Calculated properties

Within PBEsol, the (101) surface of CaGe2 in I41/amd is found to have a surface formation energy of 0.56 J m⁻².
Within r2SCAN, the (221) surface of Li3Al in Pm-3m is found to have a surface formation energy of 0.50 J m⁻².
Within r2SCAN, a (01-15)-oriented Sc₄Ba₃O₉ surface in R-3, rhombohedral is found to have a surface formation energy of 1.16 J m⁻².
The (101) surface of PbBiTeI3 in P-4m2 was studied in r2SCAN+rVV10, where its surface formation energy equals 0.22 J m⁻².
The (201) surface of LaSbTe3 in Pnma was studied in r2SCAN+rVV10, where its surface formation energy equals 0.43 J m⁻².
a (100)-oriented Zn₃P₄S surface in Pna2₁, orthorhombic was studied in r2SCAN, where its surface formation energy equals 0.38 J m⁻².
a (103)-oriented Zn₂HgMgS₄ surface in I-42m, tetragonal was studied in r2SCAN, where its surface formation energy equals 0.61 J m⁻².
The (132) surface of InGeP in Pmn21 was studied in r2SCAN+rVV10, where its surface formation energy equals 0.96 J m⁻².
Within r2SCAN, a (11-20)-oriented PtMgLa surface in P-62m, hexagonal (another cut) is found to have a surface formation energy of 0.99 J m⁻².
a (11-21)-oriented ReB surface in P-6m2, hexagonal was studied in PBEsol, where its surface formation energy equals 3.73 J m⁻².
Within r2SCAN, a (110)-oriented Zr₃Al₄O₁₂ surface in P4/nbm, tetragonal is found to have a surface formation energy of 1.55 J m⁻².
a (21-30)-oriented Ga₃Y₂LuO₉ surface in P6₃cm, hexagonal was studied in r2SCAN, where its surface formation energy equals 1.02 J m⁻².
a (001)-oriented GeClF surface in Pnma, orthorhombic was studied in r2SCAN, where its surface formation energy equals 0.09 J m⁻².
Within r2SCAN+rVV10, the (11-24) surface of Cs2S2O6 in P63mc (remark: perhaps lowered by a distortion) is found to have a surface formation energy of 0.38 J m⁻².
Within r2SCAN, a (321)-oriented tetragonal Mo₅Si₃ surface in I4/mcm, tetragonal is found to have a surface formation energy of 2.57 J m⁻².
a (110)-oriented FeF₄ surface in I4₁md, tetragonal was studied in r2SCAN, where its surface formation energy equals 0.24 J m⁻².
a (001)-oriented Mg₅Bi₄Y₁₅AsSe₁₅ surface in P4/mmm, tetragonal was studied in r2SCAN+rVV10, where its surface formation energy equals 0.46 J m⁻².
The (101) surface of SiB2C4SOClF27 in P1 was studied in r2SCAN+D4, where its surface formation energy equals 0.05 J m⁻².
The (001) surface of TbInF4 in Cm was studied in r2SCAN (remark: may be polar), where its surface formation energy equals 1.55 J m⁻².
Within r2SCAN+rVV10, a (10-1)-oriented AuK₂AsS₄ surface in P2₁/m, monoclinic is found to have a surface formation energy of 0.24 J m⁻².
Within r2SCAN, the (0001) surface of Ni5Ga2Te2 in P-3m1 is found to have a surface formation energy of 0.10 J m⁻².
The (10-17) surface of BaLaSbTe in R3m was studied in r2SCAN, where its surface formation energy equals 0.56 J m⁻².
a (10-11)-oriented UPb₂BaRb₂O₉ surface in P-3c1, trigonal was studied in r2SCAN (remark: may be polar), where its surface formation energy equals 0.90 J m⁻².
a (101)-oriented TlPO₃ surface in P-42₁c, tetragonal was studied in r2SCAN, where its surface formation energy equals 0.14 J m⁻².
Within r2SCAN+rVV10, a (001)-oriented CuNdCsTe₃ surface in P2₁/m, monoclinic is found to have a surface formation energy of 0.28 J m⁻².
Within r2SCAN+rVV10, a (0001)-oriented Ge₂Te₃ surface in R-3, rhombohedral is found to have a surface formation energy of 0.13 J m⁻².
a (10-14)-oriented CoFeSi₂ surface in R3, rhombohedral was studied in r2SCAN, where its surface formation energy equals 2.16 J m⁻².
The (02-21) surface of ZrPt3 in R-3m was studied in r2SCAN+rVV10, where its surface formation energy equals 2.44 J m⁻².
Within r2SCAN+rVV10, the (11-1) surface of InSb3O6 in C2 is found to have a surface formation energy of 0.70 J m⁻².
Within r2SCAN, a (20-25)-oriented Tc₂MoC₂ surface in P6₃/mmc, hexagonal is found to have a surface formation energy of 3.37 J m⁻².
a (001)-oriented Al₂GaOsReSi surface in C2, monoclinic was studied in r2SCAN (remark: may be polar), where its surface formation energy equals 2.11 J m⁻².
a (211)-oriented CoN surface in F-43m, cubic was studied in r2SCAN+rVV10, where its surface formation energy equals 2.15 J m⁻².